Calculated properties

We ran r2SCAN meta-GGA on Fe4BP [I422] and found that its maximum local moment m_max is 2.42 μB, its magnetization is 1.74 T, its Fermi-level spin polarization magnitude is 42 % and its magnetic energy difference ΔE = E_other − E_FM (lowest-energy other order) is 74 meV per magnetic atom.

When silver manganese gallium oxide (Ag2MnGaO4) [C2/m] is calculated with r2SCAN meta-GGA, the calculated derivative of the energy gap with respect to ln V is -0.35 eV, the bandgap shift per unit pressure is 2.5 meV per GPa, the calculated volume deformation potential of the minimum direct band gap is -0.49 eV and the relative change in magnetic moments Δm/m at ΔV/V = +1% is 0.23 %.

When potassium manganese fluoride (K3Mn4F12) [P4/mmm] is calculated with r2SCAN+U, the formation enthalpy is -3.00 eV/atom.

Measurements on AuCN (P6mm) find a density of 7.14 g/cm³ (hexagonal). When AuCN [P6mm] is calculated with rev-vdW-DF2, the theoretical density is 7.27 g cm⁻³ and the formation energy with respect to competing phases is 393 meV per atom.

We ran HSE06 hybrid DFT on K3Nb3O6(BO3)2 [P31m] and found that its formation enthalpy is -2.61 eV/atom.

When potassium erbium copper selenide (KEr2CuSe4) [Cmcm] is calculated with r2SCAN meta-GGA, the energy release (−ΔE) on reactive uptake of O2 is 6.46 eV per molecule and the gravimetric O2 uptake in the first step is 2.1 %.

When intermetallic Cs2PdBi2 [Cmcm] is calculated with HSE06 hybrid DFT, the calculated lowest direct bandgap is 1.28 eV.

We ran r2SCAN+rVV10 on HgCdTe2 [Pmn21] and found that its cell volume per atom is 33.4 Å3/atom.